Ta4Pt4Si3Ge (Pm) | DFT (r2SCAN) | calculated VBM–CBM gap: 0.00 eV
TaRh2Ga (P4/mmm), (110) surface, 4.1 Å film | PBEsol+DMFT | calculated VBM–CBM gap: 0.00 eV
InClBr2 (C2) | rVV10 | calculated VBM–CBM gap: 2.13 eV
NiRu (P3m1, no. 156), (11-20) surface plane, 5.2 Å film | hybrid DFT (HSE06) | calculated VBM–CBM gap: 0.00 eV
MgBa₂N₆Ge₆O₆ (R-3, no. 148) | hybrid DFT (HSE06) | calculated VBM–CBM gap: 3.95 eV
Zn₄Au₅Ge (P4/mmm, no. 123) | HSE12s | calculated VBM–CBM gap: 0.00 eV
CoRh₂Cr (I4/mmm, no. 139), (100) surface plane, 3.7 Å film | hybrid DFT (HSE06) | calculated VBM–CBM gap: 0.00 eV
AlPtLi₂ (F-43m, no. 216), (110) surface plane, 8.5 Å film | DFT (PBEsol) | calculated VBM–CBM gap: 0.00 eV